At the rVV10 level, Hf5ZrSe3 (hafnium zirconium selenide) in R3 shows a density of states within about 0.2 eV of the Fermi level of 0.399 states/eV per atom.
According to PBEsol+DMFT, Nb2Fe3Co in P63/mmc has a largest lasting moment of a d shell in the paramagnet of 0.601 μB, a largest instantaneous moment of a d shell of 1.893 μB and a mass enhancement of the quasiparticles of 1.611.
According to r²SCAN, BaCoZnAl in R3m has a formation energy of -0.09 eV/atom.
According to PBEsol+SOC, LaCuGe (lanthanum copper germanide) in P6_3/mmc (constrained to the YbCuGe lattice) has a density of states within about 0.2 eV of the Fermi level of 0.573 states/eV per atom.
According to PBEsol+SOC, CeAg3Sb2 (cerium silver antimonide) in P-3m1 has a net magnetic moment of 0.15 μB/atom.
According to HSE06+D3(BJ), C32H34N2O2S2 in P-1 (remark: doubtful: the cell isn't fully relaxed) has a theoretical smallest direct gap of 1.621 eV and a hole mass (harmonic mean over directions) of 6.564 m_e.
At the r²SCAN level, MnFeGe (manganese iron germanide) in Pmmn (8 GPa) shows a net magnetic moment of 1.78 μB/atom.
At the r2SCAN+rVV10 level, AsMoO2Sr in P4/mmm shows a density of states within about 0.2 eV of the Fermi level of 0.344 states/eV per atom.
At the PBEsol level, MnCrIr2 intermetallic in P2/m shows a volume of 12.4 Å³/atom.
According to PBEsol, B2 IrAl in Pm-3m (at 12 GPa) (remark: without LO-TO splitting) has a highest zone-center phonon frequency of 323 cm-1.
At the HSE06 level, Ir4ScTi2V2Y in C222 shows a density of states within about 0.2 eV of the Fermi level of 0.502 states/eV per atom.
According to HSE06+D3, CO2 (carbon dioxide) in P4_2/mnm (remark: doubtful: two programs disagree under rVV10) has a hole mass (harmonic mean over directions) of 3.394 m_e.
According to rVV10, TiWAl10 intermetallic in P312 ((0001) biaxial strain, ε = +0.5%) has a density of states within about 0.4 eV of the Fermi level of 0.511 states/eV per atom and a spin polarisation near the Fermi level of -1.01 %.
According to HISS, CoAg intermetallic in P4/nmm (constrained to the CoPt lattice) has a net magnetic moment of 0.97 μB/atom.
At the r²SCAN level, Ba4Mg3Zn intermetallic in P4/mmm ((001) biaxial strain, ε = -1.2%) shows a volume of 39.3 Å³/atom.
At the EV93 level, LaPd3B (lanthanum palladium boride) in Pm-3m shows a density of states within about 0.2 eV of the Fermi level of 0.862 states/eV per atom.